Simulation summary

At the PBEsol ΔSCF on HSE06 geometries level, a Si atom (bonded to 3 Si at 2.37 to 2.42 Å; 1.9 Å from the defect's centre; 3.9 Å into the Si from the interface) at a Si vacancy (charge +1; spin moment 1 μB; 4.8 Å into the Si from the interface) in a stack of SiO2 on Si(001) (model 3) (remark: atoms' shifts narrowly missed their lab check; one small model of the interface; the mean of any spin-split line; the frozen core made Si's shifts 12% too large in test molecules) shows a core-level Si 2p binding-energy shift (relative to the mean line inside the Si without the defect) of 0.45 eV.